{"compound": "Ru at the Mo(110)/α-quartz SiO2(0001) coincidence interface with O-terminated SiO2", "system": "one solute per 1.19 nm² of interface, lattice-matched at 17:6 surface cells with a 4.7° twist, mismatch strain of -0.9% and -4.3% taken up by SiO2", "method": "RPBE", "remark": "the same calculation in r2SCAN missed its lab check; an idealized interface, with no sites tried inside the SiO2; the partner has distorted; the conductor would break within itself first; the fracture surfaces are metastable; the bare oxygen-rich face may have a lower form", "Rice-Wang change in work of separation per solute atom, solute on the Mo fracture surface (negative if embrittling) [eV]": -1.37}
{"compound": "the Rh vacancy on Al-terminated CsCl-type RhAl(111)", "system": "ideal cut, lowest-energy termination", "method": "RPBE", "remark": "the same calculation in r2SCAN missed its lab check on pure metals' adatoms; this ideal face wouldn't be stable in equilibrium", "migration energy Em [eV]": 2.15, "Q (E_f + Em) for the stoichiometric crystal at 300 °C [eV]": 2.71}
{"compound": "4H-SiC", "space_group": "P63mc", "system": "Pt on Si's site, on the hexagonal site of Si, net spin 0 μB at charge +2 and 1 μB at charge +1", "method": "DD-r2SCAN + one-dimensional multiphonon theory with HSE06 coupling", "remark": "such values missed their lab check badly, and real capture can be far faster", "direct multiphonon-emission cross section for valence-band hole capture at 300 K, q = +1 [cm²]": 6e-20}
{"compound": "superlattice of alternating (110) layers of perovskite SrTiO3 and LaAlO3", "system": "2:2 cation layers per repeat, no external stress", "method": "r2SCAN+rVV10", "remark": "not checked against measurements", "formation energy relative to 0.5 perovskite SrTiO3 + 0.5 perovskite LaAlO3 [meV per formula unit]": 36.4}
{"compound": "Gd in place of Hf paired with a vacancy of O at the 180° domain wall on (010) in polar orthorhombic (Pca21) Hf0.5Zr0.5O2", "system": "with the tetragonal pattern reversed and the polar layers in register, which is locally Pbca, cations ordered in planes that alternate along c, charge +1, defect at (0, 0, 0) and (0.25, -0.25, -0.25) of the non-polar parent's cell, 3-fold O site, one defect per 53 Å² of wall", "method": "HSE06 on r2SCAN+rVV10 geometries", "remark": "not checked against measurements; the defect partly reverses its neighbours; the defect changes its form as the wall passes; a layer can be half reversed, so the wall's places are only nominal; the defect's form is only metastable; uncorrected for its images' field, which can attract the wall", "defect–wall interaction energy, with attraction counted as positive [eV]": -0.062}
{"compound": "NH3* → NH2* + H* on Ir(111) precovered with 5.8 NH/nm²", "system": "in-plane cell area 1.03 nm²", "method": "r2SCAN+rVV10//rev-vdW-DF2", "remark": "the same calculation in rev-vdW-DF2 missed its lab check on clean surfaces' barriers", "forward activation barrier from the adsorbed reactant [eV]": 1.11, "reverse reaction barrier with respect to separately adsorbed products [eV]": 0.85, "ETS relative to the gas-phase reactant [eV]": 0.28, "change in transition-state energy from the clean surface, with both energies relative to the gas [eV]": 0.35}
{"compound": "the gas-phase dissociative electron attachment e⁻ + CFBr2I → CFBr2 + I⁻", "method": "ωB97M-V//ωB97X-D3(BJ)", "remark": "not checked against measurements", "0 K thermochemical limit for the reaction [eV]": -1.10}
{"compound": "a-InGaZnO4", "system": "In atom (bonded to 5 O; to 6 O without the defect; 2.83 Å from the defect) at interstitial H (charge +1; as a hydroxyl; nearest metals Ga at 2.3 Å, Zn at 2.4 Å, Zn at 2.6 Å, In at 2.8 Å and In at 2.8 Å)", "method": "HSE06 on r2SCAN geometries", "remark": "such values missed their lab check, which had only other elements; a learned potential made the glass; includes a lasting rearrangement of the glass", "QCC C_Q for In-115 [MHz]": 257}
{"compound": "amorphous In-Ga-O with In:Ga = 2:1", "system": "O atom (bonded to 2 In and 2 Ga at 1.83 to 2.62 Å), melt-quench model no. 1, without defects", "method": "LAK on r2SCAN geometries", "remark": "such values missed their lab check; a learned potential made the glass", "¹⁷O quadrupolar coupling constant C_Q [MHz]": 4.02}
{"compound": "amorphous In-Ga-O with In:Ga = 1:5", "system": "O atom (neighbours Ga at 1.81 Å (which has 3 O), In at 2.09 Å (6 O), In at 2.20 Å (6 O); 3.06 Å from the defect) at an O vacancy (charge +1; the missing O was bonded to 1 In and 2 Ga; nearest metals Ga at 1.6 Å, Ga at 1.7 Å, In at 2.6 Å, Ga at 3.3 Å and In at 3.7 Å)", "method": "HSE06 on r2SCAN geometries", "remark": "a learned potential made the glass; this form is never the stable one in HSE06", "site-projected s spin magnetisation (PAW sphere) [electrons]": 0.003, "p-orbital spin population in the atom's PAW sphere [electrons]": 0.043}
{"compound": "Ru (0001), bare", "system": "reaction Ru(EtCp)(NC4H4) → Ru(EtCp)* + NC4H4* (Ru(EtCp)(NC4H4) = (ethylcyclopentadienyl)(pyrrolyl)ruthenium) at a full inhibitor layer of butanethiol (bound by BuSH → C4H9S* + ½ H2; 5.7 per nm²), less one molecule per cell,, A = 1.57 nm² per cell", "method": "r2SCAN+rVV10", "remark": "an unconfirmed saddle; the inhibitors move aside, over an unknown barrier", "q_Bader of the reacting N atom at the transition state [e]": -1.22}
{"compound": "Ti", "space_group": "P63/mmc", "system": "randomly placed P atoms on Ti sites, 6.2 per 100 lattice sites", "method": "r2SCAN on PBEsol geometries", "remark": "many defects may have changed form on relaxing; a cell changed shape, which a film might not allow", "estimated relative weight of Ti states in the Fermi-level PDOS [%]": 100, "estimated relative weight of P states in the Fermi-level PDOS [%]": 0.0}